Computed values

ThS3 [P21/m] was studied in r2SCAN+D3(BJ), where its average nearest-neighbor distance for sulfur atoms equals 2.348 Å. The (11-20) face of beta-TeO3 (5.1 Å slab) was studied in PBE+D4, where its ionisation energy equals 8.73 eV.